Calculated properties

Al1 As3 Ga2 (space group F222) by PET-OMat-S (machine-learned potential) -> lowest q = 0 optical phonon frequency ν_opt (minus sign if imaginary) -36.85 cm⁻¹
LaCdPO (space group R-3m) by SevenNet-0 (machine-learned potential) -> lowest q = 0 optical phonon frequency ν_opt (minus sign if imaginary) 63.09 cm⁻¹